Q: What does r2SCAN give for Cu₂GeLaSiY (P3m1, no. 156)?
A: The unscreened intraband plasma energy is 2.47 eV, the smallest eigenvalue of the unscreened plasma frequency tensor is 1.65 eV, the lowest-energy plasmon is 14.09 eV, the plasmonic FOM (−Re ε/Im ε) at 633 nm is 0.25, the solar absorptance of an opaque sample is 50 % and the visible light transmittance of a 10 nm film is 39 %.

Q: What does r2SCAN give for the Rh-Ir-Zn compound Rh₉IrZn₂ (P4/mmm, no. 123)?
A: The average atomic basin volume of rhodium from Bader analysis is 14.3 Å^3, the average atomic basin volume of iridium from Bader analysis is 15.0 Å^3 and the average atomic basin volume of zinc from Bader analysis is 10.3 Å^3.

Q: What does r2SCAN give for LiNd2RhO6 (P21/c)?
A: The Rh site magnetic moment without 4f moments is 0.91 μB.

Task: estimate the r²SCAN+U+rVV10 result for titanium vanadium chloride (Ti₂VCl₆) (C2/m, no. 12).
Answer: effective electron mass in the b direction 6.6 m0